Simulation summary

We ran r2SCANh on Y3In2Ga3O12 garnet and found that its electronic dielectric constant is 3.71, its lowest zone-center optical phonon frequency is 86 cm-1 and its highest Γ-point phonon frequency including LO–TO splitting is 732 cm-1.